{"formula": "NiAuSn6Bi2", "sg": "C2", "case": "-2.25% biaxial strain in the (010) plane, other dimensions held", "xc": "PBEsol", "remark": "doubtful", "strain energy [meV atom⁻¹]": 13.09}
{"formula": "SnCdSSe", "case": "sheet, on the lattice of SnGeSSe", "xc": "HSEsol", "calculated band gap [eV]": 0.0}
{"formula": "dhcp cobalt", "xc": "r2SCAN", "DOS within ~0.2 eV of EF [states/eV per atom]": 0.701, "Fermi-surface average of vF [10⁵ m/s]": 4.031, "near-EF spin polarization [%]": -64.73, "largest local magnetic moment (spin contribution) [Bohr magnetons]": 1.852, "experiment": "Co (phase not stated): ordered moment 1.71 μB (for Co, net of 3d and 4s parts, neutron diffraction)"}
{"formula": "Mn3 Ni1 Si2", "sg": "Pmc21", "xc": "PBE", "unit-cell parameter a [Å]": 3.768, "lattice parameter b [Å]": 7.367, "lattice parameter c [Å]": 4.991}